First-principles data

Compound; Symmetry; Case; Method; Result
La4AuAg2Ga; R-3m; (10-10) surface, 7.6 Å film; r2SCAN meta-GGA; surface energy γ 0.92 J m⁻²
Al5NAs3Sb; No. 8; -; r2SCAN meta-GGA; E_form -0.54 eV/atom
Ba2RuO2Se2; No. 12; -; DFT (PBEsol); computed band gap Eg 0.52 eV
Ca3Ir2Ga; No. 167; silicon replacing gallium (Si_Ga), site fraction 1/4; DFT (PBEsol); energy of substitution -0.60 eV
L12 TaRh3; No. 221; ruthenium replacing tantalum (Ru_Ta), site fraction 1/8; MACE-MPA-0 (machine-learned potential); energy of substitution 3.06 eV
HfNbCoSi2; C2/m; -; r2SCAN meta-GGA; density of electronic states g(E) within roughly 0.2 eV on either side of the Fermi level 0.533 states/eV per atom
Mg5Au3; No. 140; zinc replacing gold (Zn_Au) (next to 10 Mg), dopant: Zn, 5.56%; PBEsol+D3(BJ); density of electronic states g(E) within roughly 0.4 eV on either side of the Fermi level 0.260 states/eV per atom
alpha-Sr2VO4; -; -; vdW-DF; "density of electronic states g(E) within roughly 0.2 eV on either side of the Fermi level 0.317 states/eV per atom; near-EF spin polarization 83.74 %; largest local magnetic moment (spin contribution) 0.759 μB"